Computed values

## AuTlBr4 [C2/m], two-dimensional crystal, 2 layers
LDA results
conduction band minimum below the vacuum level: 5.80 eV

## Hf4IrAs [P4/mcc]
MS-PBEl results
DOS within ~0.4 eV of E_F: 0.821 states/eV per atom